rhombohedral diantimony tritelluride (space group R-3m), interstitial Pd (Pd_i) | r²SCAN+rVV10 | Q_Bader(Pd), q = 0 -0.13 e